First-principles data

Calculations on the (100) surface of CaPdPtGe$_2$ (I-4m2, #119) (8.6 Å thick film) with r2SCAN yield an average distance from each atom to its closest neighbor of 2.571 Å, a vertical distance between the film's topmost and bottommost nuclei of 6.868 Å and a smallest interatomic separation of 2.425 Å. Calculations on the (100) surface of Zr$_2$Ti$_3$Ge$_4$ (P2$_1$/c, #14) (13.0 Å thick film) with r2SCAN yield an average distance from each atom to its closest neighbor of 2.600 Å, a vertical distance between the film's topmost and bottommost nuclei of 11.96 Å and a smallest interatomic separation of 2.527 Å. Calculations on an atomically thin sheet of InGeS$_3$ (C2/m, #12) (1 monolayer) with r2SCAN+D3(BJ) yield an average distance from each atom to its closest neighbor of 2.310 Å, a thickness between the outermost atoms of 8.622 Å, a lattice parameter a of 3.616 Å and a unit-cell parameter b of 12.24 Å. Calculations on the (010) surface of CdZnO$_2$ (Cmc2$_1$, #36) (6.3 Å thick film) with HSE06 yield an average distance from each atom to its closest neighbor of 1.977 Å, a vertical distance between the film's topmost and bottommost nuclei of 4.902 Å and a smallest interatomic separation of 1.915 Å. With r2SCAN+D3(BJ), we obtain for an atomically thin sheet of In$_2$Ga$_2$Se$_5$Te (Cm, #8) (2-layer slab) an average distance from each atom to its closest neighbor of 2.475 Å, a thickness between the outermost atoms of 16.61 Å and an average layer spacing d$_{avg}$ of 9.889 Å. With PBEsol, we obtain for a thin (110)-oriented layer of TiRh$_8$ (thickness ≈ 11 Å, indexed as {100} in the underlying cubic cell, Pd substituted for the outermost Rh) an average distance from each atom to its closest neighbor of 2.646 Å, a thickness between the outermost atoms of 9.471 Å and a distance from a substituted site to the nearest host atom in the film of 2.669 Å. With PBEsol, we obtain for the (100) surface of SnGe$_7$C$_2$ (I-4m2, #119) (3.7 Å thick film) an average distance from each atom to its closest neighbor of 2.179 Å, a vertical distance between the film's topmost and bottommost nuclei of 3.344 Å and a smallest interatomic separation of 1.874 Å. Calculations on the (110) surface of Sc$_4$PtIn$_3$ (P4/mmm, #123) (6.8 Å thick film) with r2SCAN yield an average distance from each atom to its closest neighbor of 2.969 Å, a vertical distance between the film's topmost and bottommost nuclei of 4.741 Å and a smallest interatomic separation of 2.635 Å. Calculations on the (101) surface of NbIr (P4/mmm, #123) (9.1 Å thick film) with r2SCAN yield an average distance from each atom to its closest neighbor of 2.696 Å. With HSE06, we obtain for the (110) surface of Mg2Sc2MnS6 (C2/m) (15.7 Å film) an average distance from each atom to its closest neighbor of 2.490 Å, a vertical distance between the film's topmost and bottommost nuclei of 15.35 Å and a smallest interatomic separation of 2.390 Å. Calculations on the (001) surface of Nb$_4$O$_5$ (P4$_2$/nmc, #137) (9.6 Å thick film) with r2SCAN yield an average distance from each atom to its closest neighbor of 2.054 Å, a vertical distance between the film's topmost and bottommost nuclei of 8.613 Å and a smallest interatomic separation of 1.998 Å. Calculations on the (110) surface of La4Ag3Cu (P4/mmm) (10.5 Å film) with r2SCAN yield an average distance from each atom to its closest neighbor of 3.057 Å, a vertical distance between the film's topmost and bottommost nuclei of 8.315 Å and a smallest interatomic separation of 2.921 Å. Calculations on the (10-10) surface of MnCoGe (P6$_3$/mmc, #194) (13.9 Å thick film) with PBEsol yield an average distance from each atom to its closest neighbor of 2.376 Å, a vertical distance between the film's topmost and bottommost nuclei of 12.83 Å and a smallest interatomic separation of 2.271 Å. Calculations on the (110) surface of Ga-III (14.0 Å thick film) with r2SCAN yield an average distance from each atom to its closest neighbor of 2.807 Å, a vertical distance between the film's topmost and bottommost nuclei of 12.00 Å and a smallest interatomic separation of 2.781 Å. With r2SCAN, we obtain for the (001) surface of NbV2Ga2 (C2/m) (9.7 Å film) an average distance from each atom to its closest neighbor of 2.622 Å, a vertical distance between the film's topmost and bottommost nuclei of 8.515 Å and a smallest interatomic separation of 2.600 Å. Calculations on the (11-20) surface of TlCdAsBr$_6$ (P312, #149) (3.5 Å thick film) with r2SCAN yield an average distance from each atom to its closest neighbor of 2.590 Å, a vertical distance between the film's topmost and bottommost nuclei of 3.479 Å and a smallest interatomic separation of 2.396 Å. With r2SCAN, we obtain for the (110) surface of RhO$_2$ (Pa-3, #205) (5.1 Å thick film) an average distance from each atom to its closest neighbor of 1.908 Å, a vertical distance between the film's topmost and bottommost nuclei of 4.735 Å and a smallest interatomic separation of 1.845 Å. With r2SCAN, we obtain for the (001) surface of TiTaB$_3$ (Cmcm, #63) (7.7 Å thick film) an average distance from each atom to its closest neighbor of 1.984 Å, a vertical distance between the film's topmost and bottommost nuclei of 6.161 Å and a smallest interatomic separation of 1.717 Å. With r2SCAN, we obtain for the (010) surface of YHf5N6 (C2/m) (4.8 Å film) an average distance from each atom to its closest neighbor of 2.224 Å, a vertical distance between the film's topmost and bottommost nuclei of 3.152 Å and a smallest interatomic separation of 2.203 Å. Calculations on the (11-20) surface of Ge$_2$HfTiO$_6$ (R3m, #160) (8.4 Å thick film) with HSE06 yield an average distance from each atom to its closest neighbor of 1.818 Å, a vertical distance between the film's topmost and bottommost nuclei of 11.18 Å and a smallest interatomic separation of 1.723 Å. With r2SCAN, we obtain for the (001) surface of YScPd (Pnma, #62) (4.2 Å thick film) an average distance from each atom to its closest neighbor of 2.585 Å, a vertical distance between the film's topmost and bottommost nuclei of 2.486 Å and a smallest interatomic separation of 2.528 Å. Calculations on the (010) surface of Zr$_2$CoGe$_2$ (C2/m, #12) (3.9 Å thick film) with r2SCAN yield an average distance from each atom to its closest neighbor of 2.471 Å, a vertical distance between the film's topmost and bottommost nuclei of 2.893 Å and a smallest interatomic separation of 2.347 Å. Calculations on the (0001) surface of YZr$_3$ (P6$_3$/mmc, #194) (5.2 Å thick film) with r2SCAN yield an average distance from each atom to its closest neighbor of 3.008 Å, a vertical distance between the film's topmost and bottommost nuclei of 3.520 Å and a smallest interatomic separation of 2.913 Å. Calculations on the (100) surface of UIr2Ge2 (P4/nmm) (4.1 Å film) with PBEsol (remark: not the ground state) yield an average distance from each atom to its closest neighbor of 2.531 Å, a vertical distance between the film's topmost and bottommost nuclei of 3.100 Å and a smallest interatomic separation of 2.487 Å. Calculations on the (100) surface of MgPt$_2$In (I4/mmm, #139) (4.2 Å thick film) with r2SCAN yield an average distance from each atom to its closest neighbor of 2.666 Å, a vertical distance between the film's topmost and bottommost nuclei of 2.731 Å and a smallest interatomic separation of 2.644 Å. With HSE06, we obtain for the (001) surface of HfO$_2$ (Pbcn, #60) (10.4 Å thick film) an average distance from each atom to its closest neighbor of 1.994 Å, a vertical distance between the film's topmost and bottommost nuclei of 9.490 Å and a smallest interatomic separation of 1.951 Å. Calculations on the (100) surface of SrScAs (I4/mmm, #139) (8.7 Å thick film) with r2SCAN yield an average distance from each atom to its closest neighbor of 2.950 Å, a vertical distance between the film's topmost and bottommost nuclei of 7.325 Å and a smallest interatomic separation of 2.789 Å. Calculations on the (110) surface of Ti$_2$TaMn$_3$ (P4/mmm, #123) (8.4 Å thick film) with r2SCAN (remark: doubtful) yield an average distance from each atom to its closest neighbor of 2.519 Å, a vertical distance between the film's topmost and bottommost nuclei of 6.378 Å and a smallest interatomic separation of 2.504 Å. Calculations on an atomically thin sheet of Ag$_2$TeI$_6$ (P-31m, #162) (2-layer slab) with HSE06+D3 yield an average distance from each atom to its closest neighbor of 2.959 Å, a thickness between the outermost atoms of 10.52 Å and an average layer spacing d$_{avg}$ of 7.049 Å. Calculations on the (100) surface of BaPtGe$_3$ (I4mm, #107) (9.1 Å thick film) with r2SCAN yield an average distance from each atom to its closest neighbor of 2.679 Å, a vertical distance between the film's topmost and bottommost nuclei of 7.103 Å and a smallest interatomic separation of 2.435 Å. With PBEsol, we obtain for Li3PrSb2(10-10) (P-3m1) (thickness t = 7.9 Å) an average distance from each atom to its closest neighbor of 2.771 Å, a vertical distance between the film's topmost and bottommost nuclei of 7.011 Å and a smallest interatomic separation of 2.647 Å. Calculations on the (100) surface of PtNi$_2$ (C2/m, #12) (15.4 Å thick film) with r2SCAN yield an average distance from each atom to its closest neighbor of 2.520 Å, a vertical distance between the film's topmost and bottommost nuclei of 14.08 Å and a smallest interatomic separation of 2.455 Å.